DFT results

* La3O3Se (R-3): r²SCAN+rVV10 G-modulus 44 GPa, modulus of elasticity 113 GPa
* Rb3In2Sb3 (Cmcm): r²SCAN+rVV10 G-modulus 13 GPa, modulus of elasticity 32 GPa
* Nb2Co3Ge (P6_3/mmc): r²SCAN+rVV10 G-modulus 98 GPa, modulus of elasticity 253 GPa
* ZnCoFe4O8 (R3m): r²SCAN G-modulus 67 GPa, modulus of elasticity 179 GPa [experiment: Co0.5Zn0.5Fe2O4 (alloy, Fd-3m): Young's modulus 164 GPa (polycrystal, sintered, measured density 5.19 g/cm3)]
* CaCu4Al6 (P-6m2): r²SCAN G-modulus 51 GPa, modulus of elasticity 130 GPa
* PbW17Se36 (P-6m2): r²SCAN+rVV10 G-modulus 34 GPa, modulus of elasticity 82 GPa
* MnCo2 (P-3m1): r²SCAN G-modulus 84 GPa, modulus of elasticity 214 GPa
* Hf5Ge4 (Pnma): r²SCAN G-modulus 80 GPa, modulus of elasticity 201 GPa
* ZnSnSbP (Cc): r²SCAN+rVV10 G-modulus 34 GPa, modulus of elasticity 87 GPa
* SrLaN4 (C2): r²SCAN G-modulus 40 GPa, modulus of elasticity 104 GPa
* ScFeAl (Cmcm): r²SCAN G-modulus 68 GPa, modulus of elasticity 166 GPa
* Y2IrGe2 (C2/m): r²SCAN G-modulus 58 GPa, modulus of elasticity 148 GPa
* BaInAlTe4 (P4/nbm): r²SCAN+rVV10 G-modulus 14 GPa, modulus of elasticity 35 GPa
* Zr8C3N2 (C2/m): r²SCAN+rVV10 G-modulus 99 GPa, modulus of elasticity 247 GPa
* ZnPbSbAs (Cc): r²SCAN+rVV10 G-modulus 25 GPa, modulus of elasticity 64 GPa
* CuHg2Te3 (Imm2): r²SCAN+rVV10 G-modulus 12 GPa, modulus of elasticity 34 GPa
* Cs4K2CuSi2O8 (P4_2/mnm): r²SCAN G-modulus 17 GPa, modulus of elasticity 44 GPa
* wurtz-stannite Cu2HgSiSe4: r²SCAN G-modulus 26 GPa, modulus of elasticity 68 GPa
* Sc8Te (I4/mmm): r²SCAN+rVV10 G-modulus 26 GPa, modulus of elasticity 68 GPa
* MgNi2-type NbZn2: r²SCAN G-modulus 95 GPa, modulus of elasticity 238 GPa
* HfTi3N4 (Cmmm): GGA-PBEsol G-modulus 190 GPa, modulus of elasticity 469 GPa
* Ni4Pt4Ga (I4/mmm): r²SCAN G-modulus 91 GPa, modulus of elasticity 240 GPa
* AgMg2InS4 (Cm): r²SCAN G-modulus 17 GPa, modulus of elasticity 47 GPa
* Sb7O6F9 (Aem2): r²SCAN G-modulus 13 GPa, modulus of elasticity 32 GPa
* Sc6Ga2O (Fm-3m): r²SCAN+rVV10 G-modulus 44 GPa, modulus of elasticity 113 GPa
* TbPt2Al (Pnma): r²SCAN G-modulus 36 GPa, modulus of elasticity 97 GPa
* rock-salt LiBr (Fm-3m): r²SCAN G-modulus 19 GPa, modulus of elasticity 46 GPa [experiment: shear modulus 15.06 GPa (rock salt, 295 K, Hill average of single-crystal elastic constants, ultrasonic pulse), Young's modulus 37.67 GPa (NaCl structure, polycrystal, 298 K, Voigt-Reuss-Hill average of single-crystal constants, from single-crystal elastic constants)]
* Al5As3Se3 (Cm): r²SCAN+rVV10 G-modulus 34 GPa, modulus of elasticity 84 GPa
* wurtz-stannite Cu2CdSiS4: r²SCAN+rVV10 G-modulus 30 GPa, modulus of elasticity 81 GPa
* RhAsPo (P213): r²SCAN+rVV10 G-modulus 71 GPa, modulus of elasticity 180 GPa
* Ni47Ge16As (I4/mmm): r²SCAN G-modulus 91 GPa, modulus of elasticity 238 GPa
* CeNiGe (P6_3/mmc): r²SCAN G-modulus 37 GPa, modulus of elasticity 98 GPa